Simulation summary

WI2Br2 (Cmmm) by r2SCAN+U+rVV10 => mass per unit volume 5.98 g/cm³, E_compound − E_competing phases 84 meV per atom